{"compound": "ordered Sr₄Te₀.₅Se₂.₅", "space_group": "C2/m", "method": "r2SCAN", "mean interatomic distance between tellurium and its 6 nearest neighbouring atoms [Å]": 3.247, "mean interatomic distance between selenium and its 6 nearest neighbouring atoms [Å]": 3.150}
{"compound": "SnGe3STe3", "space_group": "Pm", "method": "PBEsol", "mean interatomic distance between tellurium and its 6 nearest neighbouring atoms [Å]": 2.994}
{"compound": "Ba3CaTe3Se", "space_group": "Amm2", "method": "HSE06", "mean interatomic distance between tellurium and its 6 nearest neighbouring atoms [Å]": 3.420}
{"compound": "Zr5Te2S2", "space_group": "C2/m", "method": "r2SCAN", "mean interatomic distance between tellurium and its 6 nearest neighbouring atoms [Å]": 2.988, "mean interatomic distance between sulfur and its 6 nearest neighbouring atoms [Å]": 2.661}
{"compound": "Pb8 S8 Se1 Sn2 Te1", "space_group": "Amm2", "method": "HSE06", "mean interatomic distance between tellurium and its 6 nearest neighbouring atoms [Å]": 3.200}
{"compound": "ordered In₂Te₀.₅S₀.₅", "space_group": "C2/m", "method": "r2SCAN", "mean interatomic distance between tellurium and its 6 nearest neighbouring atoms [Å]": 3.108}
{"compound": "Pb6 S1 Se4 Te1", "space_group": "Cm", "method": "HSE06", "mean interatomic distance between tellurium and its 6 nearest neighbouring atoms [Å]": 3.203, "mean interatomic distance between selenium and its 6 nearest neighbouring atoms [Å]": 3.093}
{"compound": "Cd5STe2Se2", "space_group": "Cm", "method": "r2SCAN", "mean interatomic distance between tellurium and its 6 nearest neighbouring atoms [Å]": 3.016, "mean interatomic distance between selenium and its 6 nearest neighbouring atoms [Å]": 2.879}
{"compound": "Pb3 Se1 Sn3 Te5", "space_group": "C2/m", "method": "PBEsol", "mean interatomic distance between tellurium and its 6 nearest neighbouring atoms [Å]": 3.177, "mean interatomic distance between selenium and its 6 nearest neighbouring atoms [Å]": 3.059}
{"compound": "Pb2Sn2SeTe2S", "space_group": "Pm", "method": "PBEsol", "mean interatomic distance between tellurium and its 6 nearest neighbouring atoms [Å]": 3.149, "mean interatomic distance between sulfur and its 6 nearest neighbouring atoms [Å]": 3.013}
{"compound": "Cl4 Mg4 Se1 Te1", "space_group": "C2/m", "method": "r2SCAN+D3(BJ)", "mean interatomic distance between tellurium and its 6 nearest neighbouring atoms [Å]": 2.822, "mean interatomic distance between selenium and its 6 nearest neighbouring atoms [Å]": 2.748}
{"compound": "La1 Na2 S1 Sb1 Te3", "space_group": "Pm", "method": "r2SCAN", "mean interatomic distance between tellurium and its 6 nearest neighbouring atoms [Å]": 3.223, "mean interatomic distance between sulfur and its 6 nearest neighbouring atoms [Å]": 3.015}